Simulation summary

| formula | case | theory | remark | result |
|---|---|---|---|---|
| a Si dangling bond (backed by two O and one Ge) near the interface of SiO2 on Ge(001) | 1.1 Å into the amorphous SiO2 from interface 2, total charge 0, reaction: Si• + NH3 → Si-NH2 + H | DFT (r2SCAN) | one path at one site in one model; the bonds that change differ from those named; the released atom ends up bonded, not free; the products have a lower arrangement; only H's modes are counted; not checked against measurements | zero-point vibrational energy (ZPVE) correction to the forward barrier height, with H -0.239 eV; change in forward barrier height due to zero-point energy, deuterated -0.169 eV; zero-point shift of the backward barrier, protium -0.061 eV; zero-point correction to the reverse barrier with deuterium -0.043 eV; change in reaction energy due to zero-point energy, for hydrogen -0.178 eV; zero-point energy correction to the reaction energy, with deuterium -0.126 eV |
| the reaction Ni(acac)2* → Ni(CH3C(O)CC(CH3)O)(acac)* + H* on Al/Ni-terminated NiAl(110) precovered with 1.2 acac per nm² | 1.64 nm² cell, acac: acetylacetonate | rev-vdW-DF2 | the barrier may be far too high, as the path may not begin at the reactant's lowest pose | change in forward activation energy on including zero-point energy -0.12 eV |
| In dangling bond (back-bonded to two P and one O) near the Al2O3/In-terminated InP(001) interface | 0.5 Å into the InP from interface 1, the upper cation-terminated (001) face of InP against Al2O3, total charge +1, reaction: In-H → bare In + H in a nearby bond | DFT (r2SCAN) | one path at one site in one model; the bonds that change differ from those named; only H's modes are counted; not checked against measurements | zero-point vibrational energy (ZPVE) correction to the forward barrier height, with H -0.048 eV; change in forward barrier height due to zero-point energy, deuterated -0.034 eV; zero-point shift of the backward barrier, protium -0.081 eV; zero-point correction to the reverse barrier with deuterium -0.057 eV; change in reaction energy due to zero-point energy, for hydrogen 0.032 eV; zero-point energy correction to the reaction energy, with deuterium 0.023 eV |
| a Ga dangling bond (backed by three N) near the interface of HfO2 on GaN(0001) | 0.7 Å into the GaN from interface 1, the Ga face, (0001), of GaN against HfO2, total charge 0, reaction: Ga• + H2O → Ga-OH + H | DFT (r2SCAN) | one path at one site in one model; the end was held apart, and is no minimum; the released atom ends up bonded, not free; a doubtful saddle; no saddle lies above both ends; the path dips below its start; the reactants have a lower arrangement; only H's modes are counted; not checked against measurements | zero-point vibrational energy (ZPVE) correction to the forward barrier height, with H -0.181 eV; change in forward barrier height due to zero-point energy, deuterated -0.128 eV; zero-point shift of the backward barrier, protium 0.000 eV; zero-point correction to the reverse barrier with deuterium 0.000 eV; change in reaction energy due to zero-point energy, for hydrogen -0.181 eV; zero-point energy correction to the reaction energy, with deuterium -0.128 eV |
| an O vacancy near the interface of orthorhombic Hf0.5Zr0.5O2(100) on amorphous Al2O3 | 5.1 Å into the amorphous Al2O3 from interface 1, total charge 0, reaction: the O vacancy + H2 → 2 H on its cations | DFT (r2SCAN) | one path at one site in one model; may include a change elsewhere in the stack; only H's modes are counted, with one too many at the saddle; not checked against measurements | zero-point vibrational energy (ZPVE) correction to the forward barrier height, with H -0.073 eV; change in forward barrier height due to zero-point energy, deuterated -0.051 eV; zero-point shift of the backward barrier, protium -0.052 eV; zero-point correction to the reverse barrier with deuterium -0.037 eV; change in reaction energy due to zero-point energy, for hydrogen -0.021 eV; zero-point energy correction to the reaction energy, with deuterium -0.015 eV |
| oxygen vacancy near the a-Al2O3/a-SiO2 interface | 0.5 Å into the amorphous SiO2 from interface 1, total charge +2, reaction: H in the O vacancy + H on a nearby anion → the vacancy + H2 | DFT (r2SCAN) | one path at one site in one model; an end point may not be fully relaxed; the products have a lower arrangement; only H's modes are counted; not checked against measurements | zero-point vibrational energy (ZPVE) correction to the forward barrier height, with H -0.161 eV; change in forward barrier height due to zero-point energy, deuterated -0.114 eV; zero-point shift of the backward barrier, protium 0.059 eV; zero-point correction to the reverse barrier with deuterium 0.042 eV; change in reaction energy due to zero-point energy, for hydrogen -0.220 eV; zero-point energy correction to the reaction energy, with deuterium -0.156 eV |
| Si3≡Si• dangling bond near the HfSiO4/Si(001) interface | 0.5 Å into the Si from interface 2, the lower (001) face of Si against HfSiO4, total charge 0, reaction: Si-Cl + H2O → Si-OH + HCl | DFT (r2SCAN) | one path at one site in one model; more than one step, with one saddle converged; only H's modes are counted; not checked against measurements | zero-point vibrational energy (ZPVE) correction to the forward barrier height, with H -0.133 eV; change in forward barrier height due to zero-point energy, deuterated -0.094 eV; zero-point shift of the backward barrier, protium -0.018 eV; zero-point correction to the reverse barrier with deuterium -0.013 eV; change in reaction energy due to zero-point energy, for hydrogen -0.115 eV; zero-point energy correction to the reaction energy, with deuterium -0.081 eV |
| missing O atom near the interface of a SiO2 film on Si(110) | 5.0 Å into the amorphous SiO2 from interface 1, total charge 0, reaction: Si-Si + H2 → Si-H + H-Si | DFT (r2SCAN) | one path at one site in one model; only H's modes are counted; not checked against measurements | zero-point vibrational energy (ZPVE) correction to the forward barrier height, with H 0.034 eV; change in forward barrier height due to zero-point energy, deuterated 0.024 eV; zero-point shift of the backward barrier, protium -0.115 eV; zero-point correction to the reverse barrier with deuterium -0.081 eV; change in reaction energy due to zero-point energy, for hydrogen 0.148 eV; zero-point energy correction to the reaction energy, with deuterium 0.105 eV |
| dangling bond on Si bonded to two C and one O, near the interface between SiO2 and the underlying 3C-SiC(001) | 0.8 Å into the 3C-SiC from interface 1, total charge 0, reaction: Si• + H2 → Si-H + H | DFT (r2SCAN) | one path at one site in one model; the reactants have a lower arrangement; the products have a lower arrangement; only H's modes are counted; the same calculation in HSE06 missed its lab check | zero-point vibrational energy (ZPVE) correction to the forward barrier height, with H -0.147 eV; change in forward barrier height due to zero-point energy, deuterated -0.104 eV; zero-point shift of the backward barrier, protium -0.031 eV; zero-point correction to the reverse barrier with deuterium -0.022 eV; change in reaction energy due to zero-point energy, for hydrogen -0.117 eV; zero-point energy correction to the reaction energy, with deuterium -0.082 eV |
| V_O near the interface of HfO2/SiO2 on Si0.75Ge0.25(001) pseudomorphically strained to Si | 0.3 Å into the Si0.75Ge0.25 from interface 1, the upper (001) face of Si0.75Ge0.25 against SiO2, total charge 0, reaction: Si-Si + H2S → Si-SH + H-Si | DFT (r2SCAN) | one path at one site in one model; an end point may not be fully relaxed; more than one step, with one saddle converged; the path dips below its end; only H's modes are counted; not checked against measurements | zero-point vibrational energy (ZPVE) correction to the forward barrier height, with H -0.137 eV; change in forward barrier height due to zero-point energy, deuterated -0.097 eV; zero-point shift of the backward barrier, protium -0.094 eV; zero-point correction to the reverse barrier with deuterium -0.067 eV; change in reaction energy due to zero-point energy, for hydrogen -0.042 eV; zero-point energy correction to the reaction energy, with deuterium -0.030 eV |
| Ga DB (As_2O back-bonded) near Al2O3/In0.5Ga0.5As(001) with cation termination | 0.5 Å into the In0.5Ga0.5As from interface 2, the lower cation-terminated (001) face of In0.5Ga0.5As against Al2O3, total charge -1, reaction: Ga-H → bare Ga + H in a nearby bond | DFT (r2SCAN) | one path at one site in one model; the bonds that change differ from those named; only H's modes are counted; not checked against measurements | zero-point vibrational energy (ZPVE) correction to the forward barrier height, with H -0.080 eV; change in forward barrier height due to zero-point energy, deuterated -0.056 eV; zero-point shift of the backward barrier, protium -0.086 eV; zero-point correction to the reverse barrier with deuterium -0.061 eV; change in reaction energy due to zero-point energy, for hydrogen 0.006 eV; zero-point energy correction to the reaction energy, with deuterium 0.004 eV |
| Ge3≡Ge• dangling bond near the GeO2/Ge(110) interface | 0.8 Å into the Ge from interface 2, total charge 0, reaction: Ge• + H2 → Ge-H + H | DFT (r2SCAN) | one path at one site in one model; the released atom ends up bonded, not free; only H's modes are counted; not checked against measurements | zero-point vibrational energy (ZPVE) correction to the forward barrier height, with H -0.161 eV; change in forward barrier height due to zero-point energy, deuterated -0.114 eV; zero-point shift of the backward barrier, protium -0.194 eV; zero-point correction to the reverse barrier with deuterium -0.137 eV; change in reaction energy due to zero-point energy, for hydrogen 0.033 eV; zero-point energy correction to the reaction energy, with deuterium 0.023 eV |